r²SCAN run on HfMgN2 [I41/amd, no. 141], temperature: 750 finished: lattice thermal conductivity in its best direction at 750 K by the Boltzmann equation in r2SCAN = 5.45 W/(m K), mean lattice thermal conductivity with one isotope of each element at 750 K by the Boltzmann equation in r2SCAN = 5.32 W/(m K), share of the heat-carrying phonons' scattering that is by four-phonon collisions at 750 K by the Boltzmann equation in r2SCAN = 22.78 %, free path beyond which half of the heat is carried at 750 K by the Boltzmann equation in r2SCAN = 58.7 nm, lattice thermal conductivity along a at 750 K by the Boltzmann equation in r2SCAN = 5.45 W/(m K), lattice thermal conductivity along b at 750 K by the Boltzmann equation in r2SCAN = 5.45 W/(m K)